Computed values

Calculations on hexagonal HfC (101̄0) (P6₃mc, #186) (9.8 Å film) with r2SCAN (remark: doubtful: it includes the strain energy of another functional's geometry) yield a surface energy γ of 2.18 J/m2. When HfC (phase not stated) is measured, the mean surface energy is 1.825 J/m² (1773 K, multiphase equilibrium).
Calculations on the (10-10) surface of In2BiTe3 (P-3m1) (11.5 Å film) with PBEsol yield a surface energy γ of 0.35 J/m2.